DFT results

Calculations on the CoSi(100) surface step SiCH3(a) → CH3(a) + Si(a) (Co/Si-terminated face) with harmonic transition-state theory on optB88-vdW//rev-vdW-DF2 (remark: the same calculation in rev-vdW-DF2 missed its lab check on barriers) yield a log10 k_f(200 °C) in s⁻¹ of 3.6, a log10 k_f(300 °C) in s⁻¹ of 5.2, a log10 k_f(400 °C) in s⁻¹ of 6.3 and a log10 of the reverse rate constant in s⁻¹ at 300 °C, per site at unit coverages of 7.3.
Calculations on the elementary step Al(CH3CH(CH2)CH3)2* + TiBr4* → Al(CH3CH(CH2)CH3)2Br* + TiBr3* over Al3Ti(110) with Al termination with harmonic transition-state theory on optB88-vdW//rev-vdW-DF2 (remark: the same calculation in rev-vdW-DF2 missed its lab check on barriers; the program warned about an electronic state; close to its periodic image, so may depend on the cell's size; further bonds break past the saddle) yield a log10 of the site-normalized forward rate constant in s⁻¹ at unit coverages, 200 °C of 6.9, a log10 of the site-normalized forward rate constant in s⁻¹ at unit coverages, 300 °C of 7.7, a log10 of the site-normalized forward rate constant in s⁻¹ at unit coverages, 400 °C of 8.3 and a log10 of the reverse rate constant in s⁻¹ at 300 °C, per site at unit coverages of 10.3.
Calculations on the surface reaction cyclo[CH(O)CHCHCHCH](ads) → cyclo[CCHCH(O)CHCH](ads) + H(ads) on W(110) with harmonic transition-state theory on RPBE//rev-vdW-DF2 yield a log10 k_f(200 °C) in s⁻¹ of 5.7, a log10 k_f(300 °C) in s⁻¹ of 7.0, a log10 k_f(400 °C) in s⁻¹ of 8.0 and a log10 of the reverse rate constant in s⁻¹ at 300 °C, per site at unit coverages of 4.4.
Calculations on the reaction Cu(CF3C(O)CC(CF3)O)* → Cu* + CF3C(O)CC(CF3)O* on Al-terminated θ-CuAl2(001) with harmonic transition-state theory on rev-vdW-DF2 (remark: this method missed its lab check on barriers) yield a log10 k_f(200 °C) in s⁻¹ of 7.4, a log10 k_f(300 °C) in s⁻¹ of 8.3 and a log10 k_f(400 °C) in s⁻¹ of 8.9.
With harmonic transition-state theory on optB88-vdW//rev-vdW-DF2, we obtain for the reaction SiClCH3* → SiCH3* + Cl* on Si-terminated CoSi2(111) (remark: the same calculation in rev-vdW-DF2 missed its lab check on barriers) a log10 k_f(200 °C) in s⁻¹ of 4.9, a log10 k_f(300 °C) in s⁻¹ of 6.3, a log10 k_f(400 °C) in s⁻¹ of 7.2 and a log10 of the reverse rate constant in s⁻¹ at 300 °C, per site at unit coverages of 7.8.
Calculations on HfBr3* → HfBr2* + Br* on Hf/N-terminated HfN(100) with harmonic transition-state theory on rev-vdW-DF2 (remark: this method missed its lab check on barriers; the program warned about an electronic state) yield a log10 k_f(200 °C) in s⁻¹ of 9.5, a log10 k_f(300 °C) in s⁻¹ of 10.0, a log10 k_f(400 °C) in s⁻¹ of 10.4 and a log10 of the reverse rate constant in s⁻¹ at 300 °C, per site at unit coverages of 8.5.
With harmonic transition-state theory on optB88-vdW//rev-vdW-DF2, we obtain for the reaction Ru(C2H5)Cp(CO)2* → Ru(cyclo[CCHCHCHCH])(C2H5)(CO)2* + H* on Ru(0001) precovered with 10.1 H per nm² (in-plane cell area 1.59 nm²) (remark: the same calculation in rev-vdW-DF2 missed its lab check on clean surfaces' barriers; the search may have missed a lower arrangement of the layer; may be too fast, as any rise to the separated fragments isn't counted) a log10 k_f(200 °C) in s⁻¹ of 7.4, a log10 k_f(300 °C) in s⁻¹ of 8.2, a log10 k_f(400 °C) in s⁻¹ of 8.8 and a log10 of the reactive uptake coefficient at 300 °C, excluding site blocking by the layer of 0.0.
Calculations on the elementary step SiHI2* + * → SiHI* + I* on tetragonal MoSi2(112) with Si termination with harmonic transition-state theory on RPBE//rev-vdW-DF2 yield a log10 k_f(200 °C) in s⁻¹ of 10.5, a log10 k_f(300 °C) in s⁻¹ of 10.8, a log10 k_f(400 °C) in s⁻¹ of 11.0 and a log10 of the reverse rate constant in s⁻¹ at 300 °C, per site at unit coverages of 6.9.
Calculations on Rh–ring bond cleavage in adsorbed Rh(cyclo[C(CH2)CHCHCHCH]) on Rh(211), giving Rh* and cyclo[C(CH2)CHCHCHCH]* with harmonic transition-state theory on RPBE//rev-vdW-DF2 yield a log10 k_f(200 °C) in s⁻¹ of 7.4, a log10 k_f(300 °C) in s⁻¹ of 8.4, a log10 k_f(400 °C) in s⁻¹ of 9.0 and a log10 of the reverse rate constant in s⁻¹ at 300 °C, per site at unit coverages of 9.9.
Calculations on the reaction ScCl3* → ScCl2* + Cl* on Al/Sc-terminated Al3Sc(111) precovered with 10.3 H per nm² (1.16 nm² cell) with harmonic transition-state theory on optB88-vdW//rev-vdW-DF2 (remark: the same calculation in rev-vdW-DF2 missed its lab check on clean surfaces' barriers; the barrier may be far too high, as the path may not begin at the reactant's lowest pose; the layer rearranges into a higher form than its reference, and a lower one may exist; may be too fast, as any rise to the separated fragments isn't counted) yield a log10 k_f(200 °C) in s⁻¹ of 4.1, a log10 k_f(300 °C) in s⁻¹ of 5.6, a log10 k_f(400 °C) in s⁻¹ of 6.7 and a log10 of the reactive uptake coefficient at 300 °C, excluding site blocking by the layer of 0.0.
Calculations on the surface reaction H2(ad) → 2 H(ad) on Mo(110) with coadsorbed cyclopentadienyl at 1.7 nm⁻² (in-plane cell area 1.75 nm²) with harmonic transition-state theory on rev-vdW-DF2 (remark: this method missed its lab check on clean surfaces' barriers) yield a log10 k_f(200 °C) in s⁻¹ of 13.0, a log10 k_f(300 °C) in s⁻¹ of 13.1, a log10 k_f(400 °C) in s⁻¹ of 13.1, a log10 of the reverse rate constant in s⁻¹ at 300 °C, per site at unit coverages of 5.1 and a log10 of the reactive uptake coefficient at 300 °C, excluding site blocking by the layer of 0.0.
With harmonic transition-state theory on RPBE//rev-vdW-DF2, we obtain for the formation of surface-bound Al(Me-amd) and N(CH3)2 species from adsorbed Al(N(CH3)2)(Me-amd) on the Al/Co-terminated CoAl(110) facet (Me-amd: N,N'-dimethylacetamidinate) a log10 k_f(200 °C) in s⁻¹ of 4.5, a log10 k_f(300 °C) in s⁻¹ of 6.0, a log10 k_f(400 °C) in s⁻¹ of 7.0 and a log10 of the reverse rate constant in s⁻¹ at 300 °C, per site at unit coverages of 7.1.
Calculations on TiF4(ads) + AlH3(ads) → AlH3F(ads) + TiF3(ads) on Al-terminated γ-TiAl(110) with harmonic transition-state theory on optB88-vdW//rev-vdW-DF2 (remark: the same calculation in rev-vdW-DF2 missed its lab check on barriers) yield a log10 of the site-normalized forward rate constant in s⁻¹ at unit coverages, 200 °C of 6.7, a log10 of the site-normalized forward rate constant in s⁻¹ at unit coverages, 300 °C of 7.8 and a log10 of the site-normalized forward rate constant in s⁻¹ at unit coverages, 400 °C of 8.6.
With harmonic transition-state theory on r2SCAN+rVV10//rev-vdW-DF2, we obtain for the reaction CH4* → CH3* + H* on Al/Ni-terminated NiAl(110) precovered with 5.3 CH3 per nm² (0.94 nm² cell) (remark: the same calculation in rev-vdW-DF2 missed its lab check on clean surfaces' barriers) a log10 k_f(200 °C) in s⁻¹ of -3.1, a log10 k_f(300 °C) in s⁻¹ of -0.7, a log10 k_f(400 °C) in s⁻¹ of 0.9, a log10 of the reverse rate constant in s⁻¹ at 300 °C, per site at unit coverages of 3.6 and a log10 of the reactive uptake coefficient at 300 °C, excluding site blocking by the layer of -12.0.
Calculations on the elementary step COOH* → CO* + OH* on the Mo/N termination of β-Mo2N(001) with harmonic transition-state theory on rev-vdW-DF2 (remark: this method missed its lab check on barriers) yield a log10 k_f(200 °C) in s⁻¹ of 11.6, a log10 k_f(300 °C) in s⁻¹ of 11.9, a log10 k_f(400 °C) in s⁻¹ of 12.1 and a log10 of the reverse rate constant in s⁻¹ at 300 °C, per site at unit coverages of 5.1.
With harmonic transition-state theory on RPBE//rev-vdW-DF2, we obtain for the reaction SiF2* → SiF* + F* on Si-terminated MnP-type RhSi(011) (axes b < a < c) a log10 k_f(200 °C) in s⁻¹ of 7.3, a log10 k_f(300 °C) in s⁻¹ of 8.3, a log10 k_f(400 °C) in s⁻¹ of 8.9, a log10 of the reverse rate constant in s⁻¹ at 300 °C, per site at unit coverages of 7.4 and a log10 of the reaction probability per incident gas molecule at 300 °C of 0.0.
Calculations on CNH* → CN* + H* on Al/Ir-terminated IrAl(110) with harmonic transition-state theory on rev-vdW-DF2 (remark: this method missed its lab check on barriers) yield a log10 k_f(200 °C) in s⁻¹ of 3.5, a log10 k_f(300 °C) in s⁻¹ of 5.0, a log10 k_f(400 °C) in s⁻¹ of 6.0 and a log10 of the reverse rate constant in s⁻¹ at 300 °C, per site at unit coverages of 4.9.
With harmonic transition-state theory on r2SCAN+rVV10//rev-vdW-DF2, we obtain for the bond scission of adsorbed Ti(CH2)(CH3) that gives Ti(CH3)* and CH2* on Si-terminated C54-type TiSi2(111) (remark: the same calculation in rev-vdW-DF2 missed its lab check on barriers) a log10 k_f(200 °C) in s⁻¹ of 7.3, a log10 k_f(300 °C) in s⁻¹ of 8.4, a log10 k_f(400 °C) in s⁻¹ of 9.2 and a log10 of the reverse rate constant in s⁻¹ at 300 °C, per site at unit coverages of 7.6.
Calculations on the reaction TaCpN(CO)* → TaCpN* + CO* on N-terminated ε-TaN(10-11) with harmonic transition-state theory on optB88-vdW//rev-vdW-DF2 (remark: the same calculation in rev-vdW-DF2 missed its lab check on barriers) yield a log10 k_f(200 °C) in s⁻¹ of 7.2, a log10 k_f(300 °C) in s⁻¹ of 8.2, a log10 k_f(400 °C) in s⁻¹ of 8.9 and a log10 of the reverse rate constant in s⁻¹ at 300 °C, per site at unit coverages of 8.4.
With harmonic transition-state theory on optB88-vdW//rev-vdW-DF2, we obtain for the surface reaction cyclo[CCCH2CH2CCHCH2CH2](ads) → cyclo[CCCH2CH2CHCCH2CH](ads) + H(ads) on Ir(211) (remark: the same calculation in rev-vdW-DF2 missed its lab check on barriers) a log10 k_f(200 °C) in s⁻¹ of 5.4, a log10 k_f(300 °C) in s⁻¹ of 6.8, a log10 k_f(400 °C) in s⁻¹ of 7.7 and a log10 of the reverse rate constant in s⁻¹ at 300 °C, per site at unit coverages of 4.0.
Calculations on surface decomposition of C2H5* to CH3CH* + H* on the Si termination of NbSi2(10-12) with harmonic transition-state theory on r2SCAN+rVV10//rev-vdW-DF2 (remark: the same calculation in rev-vdW-DF2 missed its lab check on barriers) yield a log10 k_f(200 °C) in s⁻¹ of 5.4, a log10 k_f(300 °C) in s⁻¹ of 6.7, a log10 k_f(400 °C) in s⁻¹ of 7.6 and a log10 of the reverse rate constant in s⁻¹ at 300 °C, per site at unit coverages of 7.1.
With harmonic transition-state theory on rev-vdW-DF2, we obtain for CH3N(CH)N* dissociation into CH3NN* and CH* on Pt(111) (remark: this method missed its lab check on barriers) a log10 k_f(200 °C) in s⁻¹ of 6.3, a log10 k_f(300 °C) in s⁻¹ of 7.7, a log10 k_f(400 °C) in s⁻¹ of 8.6 and a log10 of the reverse rate constant in s⁻¹ at 300 °C, per site at unit coverages of -0.1.
Calculations on the reaction Ni(tmeda)Cl2* + SiH3* → Ni(tmeda)Cl* + SiH3Cl* on Ni/Si-terminated NiSi(111) (tmeda: tetramethylethylenediamine) with harmonic transition-state theory on RPBE//rev-vdW-DF2 (remark: no saddle, as the path falls straight to the products; further bonds break past the saddle) yield a log10 of the site-normalized forward rate constant in s⁻¹ at unit coverages, 200 °C of -0.2, a log10 of the site-normalized forward rate constant in s⁻¹ at unit coverages, 300 °C of 1.8, a log10 of the site-normalized forward rate constant in s⁻¹ at unit coverages, 400 °C of 3.2 and a log10 of the reverse rate constant in s⁻¹ at 300 °C, per site at unit coverages of -2.3.
With harmonic transition-state theory on optB88-vdW//rev-vdW-DF2, we obtain for SiCl3OC(CH3)(CHC(CH3)(O))* → acac* + SiCl3* on the Si-terminated IrSi(011) surface (b < a < c) (acac: acetylacetonate) (remark: the same calculation in rev-vdW-DF2 missed its lab check on barriers; a lower, chelated state may have been missed) a log10 k_f(200 °C) in s⁻¹ of -5.1, a log10 k_f(300 °C) in s⁻¹ of -1.8 and a log10 k_f(400 °C) in s⁻¹ of 0.5.
Calculations on the reaction cyclo[CH(SiH)CHCHCHCH]* → (Cp)* + SiH* on Si-terminated Mo3Si(110) with harmonic transition-state theory on RPBE//rev-vdW-DF2 yield a log10 k_f(200 °C) in s⁻¹ of 3.3, a log10 k_f(300 °C) in s⁻¹ of 4.9, a log10 k_f(400 °C) in s⁻¹ of 6.1 and a log10 of the reverse rate constant in s⁻¹ at 300 °C, per site at unit coverages of 6.4.
With harmonic transition-state theory on r2SCAN+rVV10//rev-vdW-DF2, we obtain for surface decomposition of CH3I* to CH3* + I* on the Si termination of TaSi2(10-12) (remark: the same calculation in rev-vdW-DF2 missed its lab check on barriers) a log10 k_f(200 °C) in s⁻¹ of 5.6, a log10 k_f(300 °C) in s⁻¹ of 6.9, a log10 k_f(400 °C) in s⁻¹ of 7.8 and a log10 of the reaction probability per incident gas molecule at 300 °C of -3.1.
With harmonic transition-state theory on r2SCAN+rVV10//rev-vdW-DF2, we obtain for the conversion of adsorbed NH3 and adsorbed fluorine into adsorbed NH2 and adsorbed HF on N/Ti-terminated TiN(100) (remark: the same calculation in rev-vdW-DF2 missed its lab check on barriers; freeing the products takes more than this barrier; a lower minimum lies just before the saddle; a reactant or product has no intact minimum) a log10 of the site-normalized forward rate constant in s⁻¹ at unit coverages, 200 °C of -5.6, a log10 of the site-normalized forward rate constant in s⁻¹ at unit coverages, 300 °C of -2.2 and a log10 of the site-normalized forward rate constant in s⁻¹ at unit coverages, 400 °C of 0.1.
Calculations on the dissociation of adsorbed CH2C(CH)CH into adsorbed CH2C(C)CH and adsorbed H on the Ru/Si-terminated (110) surface of CsCl-type RuSi with harmonic transition-state theory on rev-vdW-DF2 (remark: this method missed its lab check on barriers) yield a log10 k_f(200 °C) in s⁻¹ of 7.9, a log10 k_f(300 °C) in s⁻¹ of 8.8, a log10 k_f(400 °C) in s⁻¹ of 9.4 and a log10 of the reverse rate constant in s⁻¹ at 300 °C, per site at unit coverages of 10.7.
Calculations on bond scission in CNH2* yielding CNH* + H* on Si-terminated HfSi(210) (axes chosen so that b < c < a) with harmonic transition-state theory on rev-vdW-DF2 (remark: this method missed its lab check on barriers) yield a log10 k_f(200 °C) in s⁻¹ of 3.3, a log10 k_f(300 °C) in s⁻¹ of 5.1, a log10 k_f(400 °C) in s⁻¹ of 6.4 and a log10 of the reverse rate constant in s⁻¹ at 300 °C, per site at unit coverages of 5.1.
Calculations on bond scission in CH3NH2* yielding CH2NH2* + H* on Si-terminated TiSi(210) (axes chosen so that b < c < a) with harmonic transition-state theory on r2SCAN+rVV10//rev-vdW-DF2 (remark: the same calculation in rev-vdW-DF2 missed its lab check on barriers) yield a log10 k_f(200 °C) in s⁻¹ of -0.2, a log10 k_f(300 °C) in s⁻¹ of 1.9, a log10 k_f(400 °C) in s⁻¹ of 3.5, a log10 of the reverse rate constant in s⁻¹ at 300 °C, per site at unit coverages of 7.4 and a log10 of the reaction probability per incident gas molecule at 300 °C of -2.3.
Calculations on the elementary step HCN* + * → CN* + H* on tetragonal WSi2(112) with Si termination with harmonic transition-state theory on optB88-vdW//rev-vdW-DF2 (remark: the same calculation in rev-vdW-DF2 missed its lab check on barriers; the surface itself rearranges) yield a log10 k_f(200 °C) in s⁻¹ of 1.0, a log10 k_f(300 °C) in s⁻¹ of 3.2 and a log10 k_f(400 °C) in s⁻¹ of 4.8.
With harmonic transition-state theory on rev-vdW-DF2, we obtain for CH3NH2* dissociation into CH3* and NH2* on Ni(111) (remark: this method missed its lab check on barriers) a log10 k_f(200 °C) in s⁻¹ of -5.1, a log10 k_f(300 °C) in s⁻¹ of -1.9, a log10 k_f(400 °C) in s⁻¹ of 0.3, a log10 of the reverse rate constant in s⁻¹ at 300 °C, per site at unit coverages of -3.1 and a log10 of the reaction probability per incident gas molecule at 300 °C of -9.1.